RPBE ΔSCF on r2SCAN+rVV10 geometries gives a surface Cu atom (bonded to 8 Cu, and to C and W of the adsorbate; 0.1 Å above the adsorbate-free surface's top heavy atom; one of 4 alike) beside reacted W(CO)6 (split into C5O5W (on Cu) and CO (on Cu)) on bare Cu(100) (coverage 0.99 per nm²) (remark: its lab check passed, but had no case like this; other products may be lower) a BE(Cu 2p3/2) relative to the Fermi edge with single-line experimental calibration of 932.79 eV and a Cu 2p3/2 binding energy shift relative to the substrate peak of -0.02 eV.